Simulation summary

compound & case & theory & remark & result \\
\hline
Au_6 on Si(111) terminated with 1 ML CH3, counted as one CH3 per top Si atom & lowest form found, unreacted with the surface & GGA-PBEsol & the same calculation in r2SCAN+rVV10 missed its lab check; may include a change of the surface itself; an atom lies within the surface; includes the cost of raising sunken adatoms to the surface; the intact adatom is only metastable; rests on an intact structure that is metastable against reacting with the surface & energy per atom to break the cluster up completely into isolated adatoms on the surface 1.08 eV \\
adsorbed niobium cluster of 6 atoms on clean distorted cubic TaN(100) & lowest form found, unreacted with the surface & GGA-PBEsol & the same calculation in r2SCAN+rVV10 missed its lab check; rests on an intact structure that is metastable against reacting with the surface; a soft, vacancy-free slab, unlike the real crystal & energy per atom to break the cluster up completely into isolated adatoms on the surface 1.75 eV; E_detach (one atom to an isolated adatom) 2.61 eV; energy per atom relative to the bulk metal 0.97 eV; splitting energy into 4-atom + 2-atom adsorbed clusters 2.08 eV; splitting energy into 3-atom + 3-atom adsorbed clusters 3.21 eV \\
a 3-atom Ti cluster on monolayer MoTe2 & lowest form found, unreacted with the surface & rev-vdW-DF2 & the same calculation in r2SCAN+rVV10 missed its lab check; a cluster changed between flat and heaped in this method & energy per atom to break the cluster up completely into isolated adatoms on the surface 1.21 eV; E_detach (one atom to an isolated adatom) 2.61 eV; energy per atom relative to the bulk metal 2.15 eV; E_b = (E_slab + n E_atom − E_cluster/slab)/n 3.23 eV \\
Ir_3 cluster on the clean m-WO3(001) surface & lowest form found, unreacted with the surface & r²SCAN+rVV10 & this method missed its lab check; an atom lies within the surface & energy per atom to break the cluster up completely into isolated adatoms on the surface 0.73 eV; E_detach (one atom to an isolated adatom) 1.51 eV \\
3-atom Mg nanocluster on adsorbate-free beta-Mo2N(001) & lowest form found, unreacted with the surface & GGA-PBEsol & the same calculation in r2SCAN+rVV10 missed its lab check & energy per atom to break the cluster up completely into isolated adatoms on the surface 0.22 eV; E_detach (one atom to an isolated adatom) 0.41 eV; energy per atom relative to the bulk metal -0.34 eV; E_b = (E_slab + n E_atom − E_cluster/slab)/n 2.06 eV \\
cluster of 2 Ir atoms on the bare InP(110) surface & lowest form found, including any reaction with the surface & GGA-PBEsol & the same calculation in r2SCAN+rVV10 missed its lab check; an atom lies within the surface; it reacts with the surface, and a lower structure may well be missing & energy per atom to break the cluster up completely into isolated adatoms on the surface 0.42 eV \\
adsorbed 5-atom W cluster on hydroxylated monoclinic-phase HfO2(-111) carrying 2.3 terminal and 2.3 bridging OH per nm² & lowest form found, unreacted with the surface & rev-vdW-DF2 & the same calculation in r2SCAN+rVV10 missed its lab check; rests on an intact structure that is metastable against reacting with the surface & energy per atom to break the cluster up completely into isolated adatoms on the surface 3.05 eV; E_detach (one atom to an isolated adatom) 4.28 eV; energy per atom relative to the bulk metal 2.99 eV; E_b = (E_slab + n E_atom − E_cluster/slab)/n 5.74 eV; splitting energy into 3-atom + 2-atom adsorbed clusters 5.48 eV \\
zinc cluster containing 4 atoms, supported on rhodium(111) & lowest form found, unreacted with the surface & GGA-PBEsol & the same calculation in r2SCAN+rVV10 missed its lab check; a larger cell may hold a lower, longer shape & energy per atom to break the cluster up completely into isolated adatoms on the surface 0.11 eV; E_detach (one atom to an isolated adatom) 0.13 eV; energy per atom relative to the bulk metal -0.53 eV; E_b = (E_slab + n E_atom − E_cluster/slab)/n 2.11 eV; splitting energy into 2-atom + 2-atom adsorbed clusters 0.29 eV \\
a 2-atom W cluster on Ru(0001), with a full layer of H in fcc hollows & lowest form found, including any reaction with the surface & GGA-PBEsol & the same calculation in r2SCAN+rVV10 missed its lab check; it reacts with the surface, and a lower structure may well be missing & energy per atom to break the cluster up completely into isolated adatoms on the surface 0.74 eV \\
a 6-atom Mg cluster on bare CoSi2(111), ending in a Si-Co-Si trilayer & lowest form found, unreacted with the surface & r²SCAN+rVV10 & this method missed its lab check; a larger cell may hold a lower, longer shape & energy per atom to break the cluster up completely into isolated adatoms on the surface -0.82 eV; E_detach (one atom to an isolated adatom) -1.20 eV; energy per atom relative to the bulk metal -0.58 eV; E_b = (E_slab + n E_atom − E_cluster/slab)/n 2.39 eV; splitting energy into 4-atom + 2-atom adsorbed clusters -2.95 eV; splitting energy into 3-atom + 3-atom adsorbed clusters -3.19 eV \\
a 3-atom Mg cluster on bare TaC(100) & lowest form found, unreacted with the surface & r²SCAN+rVV10 & this method missed its lab check & energy per atom to break the cluster up completely into isolated adatoms on the surface 0.51 eV; E_detach (one atom to an isolated adatom) 0.80 eV; energy per atom relative to the bulk metal 0.03 eV; E_b = (E_slab + n E_atom − E_cluster/slab)/n 1.79 eV \\
supported W4 cluster on low-cristobalite SiO2(101) covered with OSiMe3 at 2.4 groups/nm² and OH at 2.4 groups/nm² & lowest form found, unreacted with the surface & rev-vdW-DF2 & the same calculation in r2SCAN+rVV10 missed its lab check; may include a change of the surface itself; an atom lies within the surface; rests on an intact structure that is metastable against reacting with the surface & energy per atom to break the cluster up completely into isolated adatoms on the surface 4.06 eV; E_detach (one atom to an isolated adatom) 5.62 eV; energy per atom relative to the bulk metal 4.19 eV; E_b = (E_slab + n E_atom − E_cluster/slab)/n 4.55 eV; splitting energy into 2-atom + 2-atom adsorbed clusters 5.27 eV \\
adsorbed Rh 3-mer on O-modified W(110) (2×1 adlayer, θ = 1/2, threefold-coordinated sites) & lowest form found, including any reaction with the surface & RPBE & the same calculation in r2SCAN+rVV10 missed its lab check; it reacts with the surface, and a lower structure may well be missing & energy per atom to break the cluster up completely into isolated adatoms on the surface 0.14 eV \\
cluster of 6 W atoms on graphene & lowest form found, unreacted with the surface & rev-vdW-DF2 & the same calculation in r2SCAN+rVV10 missed its lab check & energy per atom to break the cluster up completely into isolated adatoms on the surface 4.65 eV; E_detach (one atom to an isolated adatom) 6.16 eV; energy per atom relative to the bulk metal 3.38 eV; E_b = (E_slab + n E_atom − E_cluster/slab)/n 5.35 eV; splitting energy into 4-atom + 2-atom adsorbed clusters 6.92 eV; splitting energy into 3-atom + 3-atom adsorbed clusters 7.45 eV \\
Ta_2 cluster on bare TiSi2(001) with the C54 (Strukturbericht) structure & lowest form found, including any reaction with the surface & GGA-PBEsol & the same calculation in r2SCAN+rVV10 missed its lab check; may include a change of the surface itself; it reacts with the surface, and a lower structure may well be missing; the thin slab distorts; the surface is metastable, as it has a lower form & energy per atom to break the cluster up completely into isolated adatoms on the surface -0.53 eV; energy per atom relative to the bulk metal 0.09 eV; E_b = (E_slab + n E_atom − E_cluster/slab)/n 8.84 eV \\
cluster of 2 Zn atoms on the bare RuAl(110) surface & lowest form found, unreacted with the surface & r²SCAN+rVV10 & this method missed its lab check; the program warned about an electronic state; the slab's magnetism may be an artefact & energy per atom to break the cluster up completely into isolated adatoms on the surface 0.13 eV; E_detach (one atom to an isolated adatom) 0.26 eV; energy per atom relative to the bulk metal -0.43 eV; E_b = (E_slab + n E_atom − E_cluster/slab)/n 2.12 eV \\
4-atom Fe nanocluster on adsorbate-free beta-Si3N4(0001) & lowest form found, unreacted with the surface & GGA-PBEsol & the same calculation in r2SCAN+rVV10 missed its lab check; an atom lies within the surface; the surface is metastable, as it has a lower form & energy per atom to break the cluster up completely into isolated adatoms on the surface 0.03 eV; energy per atom relative to the bulk metal 0.48 eV; E_b = (E_slab + n E_atom − E_cluster/slab)/n 5.18 eV; splitting energy into 2-atom + 2-atom adsorbed clusters 0.62 eV \\
a 5-atom Re cluster on Mo(110) & lowest form found, unreacted with the surface & GGA-PBEsol & the same calculation in r2SCAN+rVV10 missed its lab check & energy per atom to break the cluster up completely into isolated adatoms on the surface 0.41 eV; E_detach (one atom to an isolated adatom) 0.47 eV; energy per atom relative to the bulk metal 1.08 eV; E_b = (E_slab + n E_atom − E_cluster/slab)/n 7.70 eV; splitting energy into 3-atom + 2-atom adsorbed clusters 1.17 eV \\
a 2-atom Ni cluster on bare Ge(100), with buckled dimers (p(2×2)) & lowest form found, including any reaction with the surface & HSE06+D3(BJ)//r²SCAN+rVV10 & the same calculation in r2SCAN+rVV10 missed its lab check; an atom lies within the surface; the lowest form lies wholly beneath the top layer; it reacts with the surface, and a lower structure may well be missing & energy per atom to break the cluster up completely into isolated adatoms on the surface -0.50 eV \\
gold cluster (n = 6) on a monolayer MoSe2 support & lowest form found, unreacted with the surface & HSE06+D3(BJ)//r²SCAN+rVV10 & the same calculation in r2SCAN+rVV10 missed its lab check; the flat form isn't level & energy per atom to break the cluster up completely into isolated adatoms on the surface 1.34 eV; E_b = (E_slab + n E_atom − E_cluster/slab)/n 2.36 eV; splitting energy into 4-atom + 2-atom adsorbed clusters 1.93 eV \\
Mn_5 cluster on a 1T-HfS2 monolayer & lowest form found, unreacted with the surface & rev-vdW-DF2 & the same calculation in r2SCAN+rVV10 missed its lab check; a cluster changed between flat and heaped in this method; the flat form isn't level & energy per atom to break the cluster up completely into isolated adatoms on the surface -0.23 eV; E_detach (one atom to an isolated adatom) 0.30 eV; E_b = (E_slab + n E_atom − E_cluster/slab)/n 2.44 eV; splitting energy into 3-atom + 2-atom adsorbed clusters 0.13 eV \\
cluster of 2 Fe atoms on the bare TiC(100) surface & lowest form found, unreacted with the surface & r²SCAN+rVV10 & this method missed its lab check & energy per atom to break the cluster up completely into isolated adatoms on the surface 0.34 eV; E_detach (one atom to an isolated adatom) 0.67 eV; energy per atom relative to the bulk metal 1.50 eV; E_b = (E_slab + n E_atom − E_cluster/slab)/n 3.38 eV \\
Mn_5 on bare wz-ZnO(10-10) & lowest form found, unreacted with the surface & r²SCAN+rVV10 & this method missed its lab check; the intact adatom is only metastable; the flat form isn't level & energy per atom to break the cluster up completely into isolated adatoms on the surface 0.23 eV \\
5-atom Re cluster on bare W-terminated WC(0001) & lowest form found, unreacted with the surface & RPBE & the same calculation in r2SCAN+rVV10 missed its lab check & energy per atom to break the cluster up completely into isolated adatoms on the surface 0.34 eV; E_detach (one atom to an isolated adatom) 0.54 eV; energy per atom relative to the bulk metal 1.09 eV; E_b = (E_slab + n E_atom − E_cluster/slab)/n 5.95 eV; splitting energy into 3-atom + 2-atom adsorbed clusters 1.53 eV \\
Mg_2 on O-terminated TiN(111), O filling every site of the next N layer & lowest form found, unreacted with the surface & r²SCAN+rVV10 & this method missed its lab check; an idealized termination & energy per atom to break the cluster up completely into isolated adatoms on the surface -0.21 eV; E_detach (one atom to an isolated adatom) -0.41 eV; energy per atom relative to the bulk metal -0.74 eV; E_b = (E_slab + n E_atom − E_cluster/slab)/n 2.56 eV \\
adsorbed Nb 6-mer on clean rutile-type TiO2(110) & lowest form found, unreacted with the surface & HSE06+D3(BJ)//r²SCAN+rVV10 & the same calculation in r2SCAN+rVV10 missed its lab check; rests on an intact structure that is metastable against reacting with the surface; the program warned about an electronic state; depends on the slab's thickness & energy per atom to break the cluster up completely into isolated adatoms on the surface 1.24 eV; E_b = (E_slab + n E_atom − E_cluster/slab)/n 5.43 eV; splitting energy into 4-atom + 2-atom adsorbed clusters 0.82 eV \\
4-atom Nb nucleus on a substrate-free MoS2 monolayer with one S vacancy for every 16 top S sites & lowest form found, unreacted with the surface & r²SCAN+rVV10 & this method missed its lab check; each separated part has a vacancy of its own; rests on an intact structure that is metastable against reacting with the surface; the flat form isn't level & energy per atom to break the cluster up completely into isolated adatoms on the surface -0.63 eV; E_detach (one atom to an isolated adatom) -0.20 eV; splitting energy into 2-atom + 2-atom adsorbed clusters -0.36 eV \\
cluster of 2 Sn atoms on the bare ZrN(100) surface & lowest form found, unreacted with the surface & RPBE & the same calculation in r2SCAN+rVV10 missed its lab check & energy per atom to break the cluster up completely into isolated adatoms on the surface -0.05 eV; E_detach (one atom to an isolated adatom) -0.10 eV; E_b = (E_slab + n E_atom − E_cluster/slab)/n 2.79 eV \\
cluster of 5 Mo atoms on the bare GaN(10-10) surface & lowest form found, unreacted with the surface & rev-vdW-DF2 & the same calculation in r2SCAN+rVV10 missed its lab check; the intact adatom is only metastable & energy per atom to break the cluster up completely into isolated adatoms on the surface 1.50 eV \\
Mg_3 supported on single-layer h-BN & lowest form found, unreacted with the surface & rev-vdW-DF2 & the same calculation in r2SCAN+rVV10 missed its lab check & energy per atom to break the cluster up completely into isolated adatoms on the surface 0.11 eV; E_detach (one atom to an isolated adatom) 0.26 eV; energy per atom relative to the bulk metal 1.12 eV; E_b = (E_slab + n E_atom − E_cluster/slab)/n 0.26 eV \\
tin cluster (n = 5) on a monolayer WS2 support & lowest form found, unreacted with the surface & GGA-PBEsol & the same calculation in r2SCAN+rVV10 missed its lab check & energy per atom to break the cluster up completely into isolated adatoms on the surface 1.78 eV; E_detach (one atom to an isolated adatom) 2.46 eV; splitting energy into 3-atom + 2-atom adsorbed clusters 2.92 eV \\
palladium cluster containing 2 atoms, supported on aluminum(111) & lowest form found, unreacted with the surface & GGA-PBEsol & the same calculation in r2SCAN+rVV10 missed its lab check & energy per atom to break the cluster up completely into isolated adatoms on the surface 0.09 eV; E_detach (one atom to an isolated adatom) 0.18 eV; energy per atom relative to the bulk metal -0.32 eV; E_b = (E_slab + n E_atom − E_cluster/slab)/n 4.77 eV \\